According to r2SCAN+rVV10, triclinic Br18 Cs6 Pb5 Tl1(012) in P-1 (remark: perhaps lowered by a distortion) has a surface energy σ of 0.26 J/m². According to r2SCAN, orthorhombic N8 Na1 Si4 Ta2(010) in Pnnm has a surface energy σ of 0.41 J/m². At the LDA level, trigonal Au4 Ir1 Pd11 Sb3 Sn13(11-20) in P3m1 (remark: perhaps lowered by a distortion) shows a surface energy σ of 1.15 J/m². At the r2SCAN+rVV10 level, orthorhombic In2 S1 Se1(012) in Pmn21 shows a surface energy σ of 0.68 J/m². At the r2SCAN level, the (111) surface of Li3Zn4SbS8 in P-4 shows a surface energy σ of 0.47 J/m². According to r2SCAN+rVV10, orthorhombic Hg4 S3 Se1(110) in Pmn21 (remark: perhaps lowered by a distortion) has a surface energy σ of 0.29 J/m². According to r2SCAN, tetragonal Ba1 In1 Pd1 Pt1 Tl1(113) in P4/nmm has a surface energy σ of 0.70 J/m². According to r2SCAN+rVV10, triclinic Cu1 Mg1 Te3 Zn1(001) in P-1 has a surface energy σ of 0.35 J/m². According to r2SCAN+rVV10, hexagonal Be1 Na1 P1(0001) in P63/mmc has a surface energy σ of 0.78 J/m². At the r2SCAN level, tetragonal Ca1 Nd2 Os3 Si9(103) in I4mm shows a surface energy σ of 1.45 J/m². According to r2SCAN, pre-perovskite PbTiO3(100) has a surface energy σ of 0.53 J/m². According to r2SCAN+rVV10, the (0001) surface of Ti4Nb2S9 in P-3m1 has a surface energy σ of 0.19 J/m². At the r2SCAN level, orthorhombic As2 Cd1 Mg2(212) in Pmma shows a surface energy σ of 0.53 J/m². At the r2SCAN level, the (111) surface of Sc3InO6 in Pcca shows a surface energy σ of 1.12 J/m². At the r2SCAN level, orthorhombic Al3 Y2 Zn1(110) in Fmmm shows a surface energy σ of 1.27 J/m². According to r2SCAN, cubic Al8 Cd1 Cu6 O24 Th1(110) in Pm-3 (remark: may be polar) has a surface energy σ of 1.60 J/m².